Calculated properties

compound & space group & theory & result \\
\hline
Zn₅Ni₄Sc₂ & Fmmm, orthorhombic & r²SCAN & mean Bader charge (Sc) 1.61 e; mean Bader charge (Ni) -0.64 e; mean Bader charge (Zn) -0.13 e \\
PbGdAgS3 & C2/m & r²SCAN & net moment 0.00 μB per atom \\
LaNiBC & P4/nmm & r²SCAN & colour CIELAB (L*) 72; colour CIELAB (a*) 1; colour CIELAB (b*) 2; colour CIELAB (C*) 2 \\
CoFe₂Si & P4mm, tetragonal & r²SCAN & states at the Fermi level 0.28 per eV per atom \\